First-principles data

Compound & System & Theory & Remark & Charge-state transition level (+/−) under the CBM [eV] & Charge-state transition level (+/−) referenced to the VBM [eV] \\
\hline
N_O in a-InGaZnO$_{4}$ (cooling rate 270 K/ps) & mean over sites & DD-PBE0 & a learned potential made the glass; not checked against measurements, and a related check on crystals missed & 1.28 & 2.15 \\